ZnMg$_{2}$ (Pnma, No. 62) by r2SCAN → density of states at the Fermi level 0.36 per eV per atom
NbRbOBr$_{4}$ (C2, No. 5) by r2SCAN+rVV10 → number of 4p electrons per bromine atom in filled states 5.4, mean energy of the filled bromine 4p states measured from the valence band edge -1.21 eV